Simulation summary

1. Sr7Mn4O12 in P2_1/c: HSE06 highest Mn on-site moment magnitude within atom-centered spheres 3.53 μB
2. YbICl2 in C2/m: HSE06 highest Yb on-site moment magnitude within atom-centered spheres 0.95 μB
3. Y3ReO7 in C2221: HSE06 highest Re on-site moment magnitude within atom-centered spheres 0.88 μB
4. MgMoF5 in C2/c: HSE06 highest Mo on-site moment magnitude within atom-centered spheres 1.71 μB